Simulation summary

Compound  Symmetry  Method  Remark  Mixing enthalpy with respect to P4/mmm KCuC2 and P4/mmm KCuSi2 [meV per atom]
K2Cu2Si3C  I4mm  PBEsol  doubtful: the cell and its end members may not have kept one structure  136.0